Computed values

RPBE run on tetragonal PtSe (P42/mmc, no. 131) (remark: +3.36 eV on another face) finished: O adsorption energy minus CO adsorption energy (RPBE) = 3.64 eV
r2SCAN+rVV10 run on CaLa2Te4 (P2/m) finished: formation enthalpy = -1.8 eV atom⁻¹
r2SCAN run on PbGe4O9 (C2) finished: separation between the STH level and the top of the valence band = 2.25 eV, hole self-trapping energy = 0.85 eV
r2SCAN run on triclinic As25Ga27N2 (P1, no. 1) finished: formation enthalpy = -0.4 eV atom⁻¹
r2SCAN, against HSE06's band edges run on monoclinic ordered Ga0.25Al0.75N (Pm, no. 6), Zn_Ga finished: acceptor energy level EA measured from the top of the valence band = 1.20 eV, deepest defect level measured from the nearest band edge = 1.20 eV
B3LYP run on monoclinic Ga24In7O48Y (Cm, no. 8) finished: calculated band-gap energy = 3.6 eV
band alignment in G0W0 (on r2SCAN's bands) run on tetragonal BiGa2S4 (P4/nnc, no. 126), (110) surface finished: G₀W₀ ionisation potential (IP) = 6.42 eV, electron affinity χ at the G_0W_0 level = 2.76 eV
r2SCAN run on YZr2N3 (I4/mmm) finished: B0 = 226 GPa
HSE06 run on hexagonal C4Ga4Sn (P63mc, no. 186) finished: calculated Eg^dir = 1.88 eV, calculated band gap in the presence of spin-orbit coupling = 1.33 eV
r2SCAN run on orthorhombic Hf3MgO (Cmcm, no. 63) finished: B0 = 118 GPa
r2SCAN run on hexagonal AlMn3Nb2 (P63/mmc, no. 194) finished: largest atomic magnetic moment = 2.85 μB, μ_0M_s = 0.00 T, absolute spin polarisation at the Fermi level = 0.00 %, energy of the lowest non-ferromagnetic order relative to the ferromagnetic state = -185 meV per magnetic atom
r2SCAN run on tetragonal CaF4Pd (I4/mcm, no. 140) finished: cell volume per atom = 13 A^3/atom